DFT results

IrScTi (P31m), point defect V_Ir⁰ (9-fold site), 27 atoms/cell
functional: rev-vdW-DF2
electronic DOS in a window of about ±0.4 eV centered on the Fermi energy: 1.119 states/eV per atom

Al3Ga8 (C2/m), (100) facet, d_slab = 4.3 Å
functional: PBEsol
WF: 4.4 eV

hexagonal BaFeO3
functional: PBEsol+DMFT
largest long-lived d-shell local moment in the paramagnetic state: 4.503 Bohr magnetons
instantaneous d-shell moment (maximum over sites): 4.557 Bohr magnetons

Co2IrW (Cmcm), (001) facet, d_slab = 8.3 Å
functional: r2SCAN
magnetic moment per atom: 0.5 μB per atom

NaFeH3 (P63/mmc), (11-20) surface, 5.0 Å film
functional: HSE06
remark: doubtful: it includes the strain energy of another functional's geometry
surface energy σ: 0.0 J m⁻²

Mo (Im-3m), Ti substituting for Mo, 1 in 32
functional: LDA
remark: doubtful: it includes the strain energy of another functional's geometry
energy of substitution: -1.0 eV

Ni3Ti-type Pd3Ti, point defect In_Pd (site 2 of 2), substituted fraction x = 1/36
functional: HSE06
energy of substitution: 0.8 eV

BaGeP2 (I-42d), (110) facet, d_slab = 5.1 Å
functional: HISS
calculated band gap E_g: 2.0 eV